Computed values

With DFT-r2SCAN, we obtain for V2RhPt9 in P4/mmm a net magnetic moment of 0.12 μB/atom.

Calculations on CoRh5 in No. 10 with DFT-r2SCAN yield a net magnetic moment of 0.00 μB/atom.

Calculations on La12Fe6Sn in Im-3 with DFT-r2SCAN yield a net magnetic moment of 0.00 μB/atom.

With r²SCAN+U, we obtain for Co3F8·2H2O in No. 2 a net magnetic moment of 0.18 μB/atom.

With DFT-r2SCAN, we obtain for YNiRhSi2 in No. 119 a net magnetic moment of 0.00 μB/atom.

Calculations on V2Fe5SiB2 in No. 127 with DFT-r2SCAN yield a net magnetic moment of 0.00 μB/atom.

Calculations on MnPdRuO6 in No. 15 with r²SCAN+U yield a net magnetic moment of 0.11 μB/atom.

With DFT-r2SCAN, we obtain for Ba3CePu2O9 in No. 164 a net magnetic moment of 0.00 μB/atom.